First-principles data

Crystal; System; Theory; Nearest-neighbour Cl–Cu spacing (minimum) [Å]; Bader charge on the chlorine solute [e]; Additional expansion perpendicular to the boundary plane vs. the clean boundary [Å]
Cl-containing symmetric tilt CSL boundary Σ13 (510)[001] in fcc-Cu; substituting for Cu, 1.02 solute atoms per nm²; r²SCAN; 2.27; -0.61; 0.09